First-principles data

crystal	case	method	remark	atoms-in-molecules (AIM) charge on Ru in the ground state [e]	Bader atomic charge q(Ru) in the core-hole final state, hole charge counted [e]
uncovered (0001) face of ruthenium	surface Ru atom (bonded to 9 Ru, and to O and C of the adsorbate; level with the adsorbate-free surface's top heavy atom) beside reacted CoCp(CO)2 (split into C6H5CoO (on Ru) and CO (on Ru)), θ = 0.99 nm⁻²	r2SCAN on r2SCAN+rVV10 geometries	other products may be lower	0.18	-0.12